further O atom added to Ru(10-15) with an existing O coverage of 14.8 atoms nm⁻², 1.35 nm² cell by rev-vdW-DF2 (remark: the layer rearranges into a higher form than its reference, and a lower one may exist; the search may have missed a lower arrangement of the layer) -> shortest interfacial O–Ru bond, adsorbate O to surface Ru 1.89 Å
Ni2Si (Pnma), randomly placed Ni atoms on Si sites, 6.2 per 100 lattice sites, or 19% of the Si sites by PBEsol -> root mean square deviation (RMSD) of atomic positions from the lattice sites 0.16 Å, largest principal strain against the perfect crystal at equal volume (in any cell, uncertain by up to 2 points) 1.9 %